First-principles data

Ba2Mn2CuP3 [P63/mmc]; DFT-r2SCAN; volume 23.1 Å³ per atom
Ba2ZnN2 [I4/mmm]; r2SCAN+rVV10; calculated band gap 0.66 eV
cubic perovskite BaSiO3 [Pm-3m]; PBE0; net magnetic moment 0.00 μB per atom
SrCa5Sn3 [Imm2]; DFT-r2SCAN; density 3.22 g/cm³; cohesive energy 3.19 eV/atom
Li7N2Cl [Imm2]; r2SCANh; formation energy -0.68 eV per atom
YOs3Si2 [P6/mmm]; DFT-PBE; density 12.08 g/cm³; energy above competing phases 174 meV/atom; cohesive energy 6.84 eV/atom; states at Fermi level 0.92 per eV per atom
Li4CoTiO6 [C2/m]; r2SCAN+U; volume 8.4 Å³ per atom
Rb7Ca2Y7Se16 [R3m]; r2SCAN+rVV10; volume 29.8 Å³ per atom
LuTaN2 [P63/mmc]; DFT-r2SCAN; shear modulus 196 GPa; Young's modulus 474 GPa
Li2AuCl3 [R-3m]; DFT-r2SCAN; net magnetic moment 0.00 μB per atom
Mg4TeSe2S [I-42m]; DD-RSH-CAM with spin-orbit coupling; calculated excess of the least direct gap over the band gap by DD-RSH-CAM 0.00 eV
SrPdTeF [P4/nmm]; DFT-r2SCAN; net magnetic moment 0.00 μB per atom